{"formula": "Ir substituted for one Si atom 2.7 Å below the Si-terminated hexagonal MoSi2(10-11) surface", "xc": "rev-vdW-DF2", "height of Ir above the clean surface's top atoms [Å]": -2.54, "displacement of Ir from the lattice site [Å]": 0.21, "distance from Ir to the nearest Si [Å]": 2.52, "distance from Ir to the nearest Mo [Å]": 2.58, "Bader charge of Ir [e]": -1.16, "largest displacement of a host atom [Å]": 0.25}